Simulation summary

| Crystal | Symmetry | Case | Method | Remark | ΔE_sub [eV] |
|---|---|---|---|---|---|
| AsS2 | P2_1, monoclinic | Co-on-S substitution (site 3 of 8), 1 out of 16 | r2SCAN+rVV10 | - | 1.53 |
| FeSi | Pm-3m, cubic | In-on-Fe substitution, 1 out of 16 | DFT (PBEsol) | - | 6.41 |
| Ca10Bi4O3 | I4/mmm, tetragonal | N-on-O substitution (6-fold site), 1 out of 6 | hybrid DFT (HSE06) | doubtful | 2.22 |
| zinc-blende BeS | F-43m | Te substituting for Be, 1 in 27 | SevenNet-l3i5 (machine-learned potential) | - | 4.29 |
| β-MoB2 | - | Pb-on-Mo substitution, 1 out of 8 | DFT (r2SCAN) | - | 7.39 |
| Zr5Te4 | I4/m | Hf substituting for Zr (7-fold site), 1 in 15 | DFT (r2SCAN) | - | 0.47 |
| La2Pt4AlSi3 | C222, orthorhombic | In-on-Si substitution (4-fold site), 1 out of 9 | r2SCAN+rVV10 | doubtful: it includes the strain energy of another functional's geometry | 0.67 |
| CrB-type NiB | - | F-on-B substitution, 1 out of 12 | PET-MAD-S 1.6 (machine-learned potential) | - | -0.16 |
| Mn3N2 | P4/mmm, tetragonal | Ti-on-Mn substitution (5-fold site), 1 out of 24 | MACE-MPA-0 (machine-learned potential) | - | -2.27 |
| La5In2As | I4/mcm | Ge substituting for As, 1 in 4 | r2SCAN+SOC | doubtful: it includes the strain energy of another functional's geometry | 1.02 |
| 1T-TaS2 | P-3m1 | Y substituting for Ta, 1 in 9 | r2SCAN-L | doubtful: it includes the strain energy of another functional's geometry | -1.72 |
| In3Ga2N5 | Imm2, orthorhombic | Sb-on-N substitution (site 3 of 3), 1 out of 15 | DFT (PBEsol) | - | 3.40 |
| Ti4AuZnC2 | P-6m2, hexagonal | Al-on-Zn substitution, 1 out of 4 | hybrid DFT (HSE06) | - | -0.69 |
| Hg4SiSe6 | Cc, monoclinic | Al-on-Si substitution, 1 out of 4 | DFT (r2SCAN) | doubtful: it includes the strain energy of another functional's geometry | 0.09 |
| Ca2MnI6 | - | Te-on-I substitution in a sheet, 1 out of 24 | MACE-MPA-0 (machine-learned potential) | - | 1.33 |
| VSnO2 | R-3m, rhombohedral | In-on-Sn substitution, 1 out of 7 | DFT (r2SCAN) | doubtful: the cells may differ in a second way, such as a distortion that only some of them made, so their differences needn't come from the stated change | -0.71 |